Computed values

Ca2Cu2Zn15 [R-3m] by r²SCAN+rVV10 -> elongation of the equilibrium morphology 1.02, flatness of the equilibrium crystal habit 1, dominant facet family's share of the equilibrium crystal shape (ECS) area 23 %, weighted surface energy γ̄ (Wulff shape) 1.259 J/m^2, formation energy at a particle size of 5 nm -0.041 eV per atom, Wadell sphericity of the Wulff polyhedron 0.97
tetragonal ordered GaSb0.5P0.5 [I-42d], (101) slab by r2SCAN meta-GGA -> surface formation energy 0.9 J/m^2
orthorhombic Y2CuSi [Amm2] by r²SCAN+rVV10 -> modulus of rigidity 50 GPa, tensile modulus 123 GPa
trigonal ordered InTe0.5S0.5 [P3m1] by an optimally tuned hybrid with spin-orbit coupling -> computed electronic band gap 1.6 eV
tetragonal ZnSO4 [I-4], (001) slab by r2SCAN meta-GGA -> surface formation energy 0.6 J/m^2
triclinic Si24OSe47 [P1], (-211) slab by r²SCAN+rVV10 -> surface formation energy 0.1 J/m^2
MgCu2-type BaPt2, hydrogen in an interstitial position (H_i) by r²SCAN+rVV10 -> binding energy (BE) of one additional H atom -0.29 eV, relaxation volume Ω_rel of an interstitial hydrogen atom 7.1 Å^3, H-induced change in net cell magnetic moment (one atom added) 0.00 Bohr magnetons
TlSnS3 [P-1] by r²SCAN+rVV10 -> modulus of rigidity 10 GPa, tensile modulus 28 GPa
columbite-type ZnV2O6 by r²SCAN+U -> E_f -2.2 eV per atom
orthorhombic Y4CN [Imma] by r2SCAN meta-GGA -> V/N 22 Å³/atom
hexagonal HoPdIn [P-62m] by r2SCAN meta-GGA -> modulus of rigidity 32 GPa, tensile modulus 86 GPa
tetragonal Pb2SnO4 [P42/mbc] by r²SCAN+rVV10 -> E_f -1.6 eV per atom
Tl4ThTe4 [C2/m], (20-1) surface by r2SCAN meta-GGA -> surface formation energy 0.1 J/m^2
triclinic Pb2Se5 [P1], lithium in an interstitial position (Li_i) by r²SCAN+rVV10, against HSE06's band edges -> donor CTL below the CB minimum 0.57 eV, acceptor level above the VBM 0.14 eV, distance of the deepest charge transition level from the closer band edge 0.14 eV
Fe7Ni5 [Cmmm] by r2SCAN meta-GGA -> modulus of rigidity 63 GPa, tensile modulus 171 GPa
orthorhombic Ir2Si [Pnma], (210) slab by DFT-LDA -> surface formation energy 2.4 J/m^2